According to DFT (r2SCAN), BaB$_{2}$O$_{4}$ (BBO) (space group R$\bar{3}$c) has a density of 3.72 g/cm³, an energy above competing phases of -16 meV/atom and a cohesive energy of 6.58 eV/atom. Measurements on BaB2O4 (β, R3c) find a density of 3.85 g/cm³ (single crystal).
According to r2SCAN+rVV10, CaPt$_{3}$P (space group P4/nmm) has a density of 12.53 g/cm³, an energy above competing phases of -55 meV/atom, a cohesive energy of 5.77 eV/atom and a states at Fermi level of 0.46 per eV per atom.
According to DFT (PBE), MnFeCo2P2 (space group P21/m) has a density of 7.26 g/cm³, an energy above competing phases of 3 meV/atom, a cohesive energy of 4.90 eV/atom and a states at Fermi level of 0.32 per eV per atom.
At the DFT (r2SCAN) level, Th4Ir5Pd3 (space group Pmmm) shows a density of 15.10 g/cm³, an energy above competing phases of 72 meV/atom, a cohesive energy of 6.83 eV/atom and a states at Fermi level of 0.45 per eV per atom.
At the DFT (r2SCAN) level, DyMgRhPb (space group F$\bar{4}$3m) shows a density of 9.73 g/cm³ and a states at Fermi level of 0.52 per eV per atom.
According to DFT (PBE), CaO·H$_{2}$O (space group Pnma) has a density of 2.62 g/cm³ and a cohesive energy of 4.28 eV/atom. Experimentally, Ca(OH)2 (P-3m1) has a cohesive energy of 2097.9 kJ/mol (298 K, standard enthalpy of atomisation). Experimentally, Ca(OH)2 (portlandite, P-3m1) has a density of 2.3 g/cm³.
At the r2SCAN+rVV10 level, GdCu$_{2}$I$_{4}$Br (space group I4/m) shows a density of 5.58 g/cm³, an energy above competing phases of 60 meV/atom and a cohesive energy of 3.40 eV/atom.
According to r2SCAN+rVV10, PdB2S4 (space group I4/m) has a density of 3.76 g/cm³ and a cohesive energy of 4.67 eV/atom.
At the r2SCAN+rVV10 level, K$_{2}$AuBi (space group Cmcm) shows a density of 5.87 g/cm³, an energy above competing phases of -23 meV/atom and a cohesive energy of 2.54 eV/atom.
According to vdW-DF3-opt2, SbSiTe₃ (space group R3̄, rhombohedral) has a density of 5.55 g/cm³ and an energy above competing phases of -33 meV/atom.
According to DFT (r2SCAN), Cr7Se9Cl3 (space group P1) has a density of 4.75 g/cm³, an energy above competing phases of 30 meV/atom and a cohesive energy of 3.65 eV/atom.
At the r2SCAN+U level, PbCrF$_{4}$ (space group P4/mbm) shows a density of 6.11 g/cm³.